First-principles data

ordered Mg0.5Zn0.5O (11-20) surface [#160], 8.1 Å thick by HSE06 => calculated band gap Eg 3.6 eV; vs expt.: Mg0.5Zn0.5O (alloy): band gap = 4.5 eV (film, metastable solid solution)